Simulation summary

At the r2SCAN meta-GGA level, ThOs4As10P2 (space group C2/m, No. 12) (temperature: 300) shows a lattice thermal conductivity along the c axis at 300 K (BTE, r2SCAN) of 5.31 W/mK.